1. Al-doped anatase TiO2 with 2 Al substituting for Ti and 1 oxygen vacancy per 16 formula units, lowest-energy config. found, stress = 0, SG P2/m, ideal anatase axes, a ≤ b: PBEsol on r²SCAN+rVV10 geometries (remark: not checked against measurements; its symmetry isn't settled) mean Z*aa(Ti) 6.23 e, mean Born charge of titanium in the b direction 6.01 e, mean Born effective charge Z*cc of Ti 5.50 e, mean Z*aa(Al) 3.85 e, mean Born charge of aluminum in the b direction 2.81 e, mean Born effective charge Z*cc of Al 3.55 e
2. amorphous In-Ga-Zn oxide (In:Ga:Zn = 2:1:2), metal with a share of the trapped electrons at an O vacancy (charge 0): r²SCAN ΔSCF (remark: not checked against measurements; a learned potential made the glass; some sites may ionize in a larger cell) mean shift in In 3d core-electron binding energy (ΔCEBE) across 12 sites where the atom is indium, measured from that element's average in the defect-free film -0.32 eV, In 3d binding energy minus its mean value in the defect-free film (minimum over 12 In sites) -0.70 eV, ΔBE(In 3d) relative to the In mean in the defect-free film (max of 12 In sites) -0.04 eV, 1σ width of the In 3d core-level shift (CLS) distribution for the 12 sites where that species is In 0.24 eV, mean In 3d core-level binding-energy shift over the 7 sites bonded to 4 O (relative to the In mean in the defect-free film) -0.25 eV, mean In 3d core-level binding-energy shift over the 3 sites bonded to 5 O (relative to the In mean in the defect-free film) -0.29 eV
3. 5-layer stack of WSe2 in AbA BcB CaC BcB CbC stacking, atomic planes listed from the bottom, A/B/C for anions and a/b/c for cations: r²SCAN+rVV10 Δz between the facing atomic planes of layers 1 and 2 (bottom layer = 1) 3.279 Å, Δz between the facing atomic planes of layers 2 and 3 (bottom layer = 1) 3.271 Å, Δz between the facing atomic planes of layers 3 and 4 (bottom layer = 1) 3.273 Å, Δz between the facing atomic planes of layers 4 and 5 (bottom layer = 1) 3.266 Å
4. P21/c Hf0.5Zr0.5O2 with 6.25% of the cations replaced by Ge, σ = 0, single SQS configuration, Hf15Zr15Ge2O64: HSE06 on r²SCAN+rVV10 geometries (remark: not checked against measurements) HOMO energy relative to the polar Pca2_1 phase, anion-aligned 0.06 eV, CBM relative to the polar Pca21 phase's CBM, anion-aligned -0.26 eV
5. dissociative electron attachment to gas-phase V(SiH3)3 producing V(SiH3)2⁻ and SiH3: r²SCAN-D4//ωB97X-D3(BJ) (remark: not checked against measurements) 0 K thermochemical limit for the reaction -0.24 eV
6. gas-phase dipolar dissociation e⁻ + B(CF3) → B⁺ + CF3⁻ + e⁻: CCSD(T)//ωB97X-D3(BJ) (remark: not checked against measurements) 0 K thermochemical limit for the reaction 9.85 eV
7. HfZrO4 (space group Pc), Cr on Hf's site, an ordered alloy, in its lowest form at each charge: HSE (remark: the supercell may bias an open shell's anisotropy; not checked against measurements) ΔEf (q = -1, EF = E_VBM) at a hydrostatic volume change ΔV/V0 = -1.5% -24 meV, ΔEf (q = -1, EF = E_VBM) at a hydrostatic volume change ΔV/V0 = +1.5% 14 meV, change in defect formation energy at -2% biaxial strain in the (001) plane for charge state -1, with the Fermi level at the VBM -117 meV, change in defect formation energy at +2% biaxial strain in the (001) plane for charge state -1, with the Fermi level at the VBM 16 meV, strain-induced shift in formation energy for charge state q = -1 with EF at the valence band maximum, uniaxial stress along [100], ε = -1% -18 meV, strain-induced shift in formation energy for charge state q = -1 with EF at the valence band maximum, uniaxial stress along [100], ε = +1% 5 meV
8. added gallium atom in borosilicate glass with B:Si = 4:15, mean of per-cell minimum-energy sites: r²SCAN+rVV10 on r²SCAN geometries (remark: not checked against measurements; the glass is a bond-switching model; inside a band) transition level (+/3+) above Ev -0.09 eV
9. pristine (100) surface of TiN, MoOCl4 adsorbed on a full inhibitor layer of acetic acid (bound by AcOH → C2H3O2* + ½ H2; 5.6 per nm²), less one molecule per cell,, cell footprint 1.78 nm², gas pressure set to 10 Pa: transition-state theory on rev-vdW-DF2//r²SCAN+rVV10 (remark: not checked against measurements; with estimated vibrations) log10 of the equilibrium site occupancy (fraction of sites) by the intact molecule at 400 °C, neglecting reactions 0.0
10. Mo (space group Im-3m), Zn on Mo's site at the coherent twin boundary on (112): RPBE on r²SCAN geometries (remark: not checked against measurements) segregation energy at the site closest to the fault plane (negative = bound) 0.012 eV, E_seg at the most stable site near the fault, negative for binding -0.164 eV
11. TiN(111)/o-Hf0.5Zr0.5O2/TiN(111) heterostructure with extra O at an areal density of 5.6 nm⁻², added F atom (bonded to 2 Hf at 2.13 to 2.17 Å and 1 Ti at 2.20 Å; 2.0 Å into the orthorhombic Hf0.5Zr0.5O2 from the electrode's outer plane that the polarization points towards) at F on O's site (2.0 Å into the orthorhombic Hf0.5Zr0.5O2 from the electrode's outer plane that the polarization points towards) in a stack: r²SCAN ΔSCF (remark: atoms' shifts narrowly missed their lab check; one small model of the interface; the oxide has a head-to-head domain wall; the oxide's binding energies are probably too high) Fermi-level-referenced F 1s binding energy (calibrated with one measured line) 686.18 eV
12. native oxide of tungsten, modeled as amorphous WO3 with 4.1 OH per nm², reaction O-H* + Ru(dmbd)(CO)3 → O-Ru(CO)3(dmbd·H)* (Ru(dmbd)(CO)3 = tricarbonyl(2,3-dimethylbutadiene)ruthenium), surface cell area 1.46 nm²: r²SCAN+rVV10 (remark: not checked against measurements; one patch of a glass that a learned potential made) ΔE, separated reactants → adsorbed products -0.98 eV
13. a shorted capacitor of wurtzite AlN (0001) between Cu(111) electrodes, 8 cation planes thick, fcc Cu strained to fit the film, abrupt single-domain model: r²SCAN+rVV10 (remark: not checked against measurements) out-of-plane polarization at the film center normalized to the bulk value 99 %
14. Cu-Al compound CuAl (space group C2/m, no. 12), anti-site disordering, long-range order parameter S = 0.00, with 1 fully ordered and 0 fully disordered, static lattice, directionally averaged: LDA + Kubo-Greenwood on PBEsol geometries (remark: not checked against measurements; the lattice partly rebuilt itself on relaxing; a cell changed shape, which a film might not allow; not fully relaxed) residual resistivity ρ0 54.6 micro-ohm cm
15. regular network O atom close to the interface of amorphous HfO2 on amorphous In3GaZn2O8, 2.5 Å into the amorphous In3GaZn2O8 from interface 1, total charge +1, reaction: O-H → H on another O, sought towards the channel's middle: HSE (remark: one path at one site in one model; not checked against measurements) energy barrier from the initial state to the transition state 0.28 eV, reverse activation energy 0.84 eV, EFS − EIS -0.56 eV
16. decomposition of chemisorbed or physisorbed SiH2I to surface-bound SiH2 and I on Co/Si-terminated CoSi(100): rev-vdW-DF2 (remark: this method missed its lab check; the saddle has no imaginary mode on a rigid slab; the top lies below the separated reactants or products) forward activation barrier from the adsorbed reactant 0.15 eV